Calculated properties

With r²SCAN, we obtain for Ga4P3N (Pm-3m) (remark: doubtful: the cell and its end members may not have kept one structure) an energy of mixing from GaN and GaP in the Fm-3m structure of 279.1 meV/atom.

Calculations on Ga4PN3 (Pm-3m) with HSE06 (remark: doubtful: the cell and its end members may not have kept one structure) yield an energy of mixing from GaN and GaP in the Fm-3m structure of 435.6 meV/atom.